Compound & Symmetry & Theory & Volume [A^3/atom] \\
\hline
Ba2ZnTeO6 & Fm-3m & PBE & 14.1 \\